First-principles data

According to transition-state theory on r²SCAN+rVV10, the reaction C6H6N* + H* → aniline at a full inhibitor layer of aniline (bound by aniline + NH2* → C6H6N* + NH3; 3.8 per nm²) on aminated (001) facet of monoclinic HfO$_2$ with bridge sites occupied by NH$_2$ at 3.8 groups/nm² and OH at 3.8 groups/nm² (supercell area of 1.06 nm²) (remark: this method missed its lab check on layers' densities and losses; the slab has a lower form) has a log10 of the rate coefficient for desorption of the gaseous product in s⁻¹ at 250 °C of 2.7.

According to r²SCAN+rVV10, the reaction Mo(CO)6 → Mo(CO)5* + CO on OCH$_3$-terminated α-cristobalite SiO$_2$(101) (4.9 OCH$_3$/nm²) (supercell area of 1.63 nm²) (remark: this method missed its lab check on barriers; a lower, reacted state exists) has an activation energy E$_a$ referenced to the adsorbed state of 1.33 eV.

According to r²SCAN+rVV10, the reaction [C4H11O3Si]H* + HfCp(NMe2)3 → [C4H11O3Si]Hf(C5H5)(NMe2)2* + HNMe2 (HfCp(NMe2)3 = (cyclopentadienyl)tris(dimethylamido)hafnium) at a full inhibitor layer of butyltrihydroxysilane (bound by Si(nBu)(OH)3 → SiC4H11O3* + ½ H2; 5.1 per nm²) on clean Ru(0001) surface (supercell area of 1.57 nm²) (remark: not checked against measurements; from a constrained structure, not a true saddle) has a transition-state level, with the zero of energy at the separated reactants of 3.21 eV and an activation energy E$_a$ referenced to the adsorbed state of 3.91 eV.

According to transition-state theory on r²SCAN+rVV10, the reaction RuCp2 → C10H9Ru* + H* (by C-H scission, with the H going to the surface's O; RuCp2 = bis(cyclopentadienyl)ruthenium) on W(110), with half a layer of O in threefold hollows (2×1) (1.13 nm² cell, gas at 10 Pa) (remark: this method missed its lab check on sticking probabilities; with estimated vibrations) has a lg(A/s⁻¹) for the forward reaction of the adsorbed reactant, T = 250 °C of 12.1 and a decadic logarithm of the rate coefficient in s⁻¹ for reaction out of the adsorbed state at 250 °C of 7.5.

According to transition-state theory on rev-vdW-DF2//r²SCAN+rVV10, the reaction RuCpEt(CO)2 → Ru(C5H5)Et(CO)* + CO* (RuCpEt(CO)2 = dicarbonyl(cyclopentadienyl)(ethyl)ruthenium) on bare TiN(100) slab (1.16 nm² periodic slab, gas held at 10 Pa) (remark: this method missed its lab check on sticking probabilities; with estimated vibrations) has a decadic logarithm of the rate coefficient in s⁻¹ for reaction out of the adsorbed state at 250 °C of 3.2.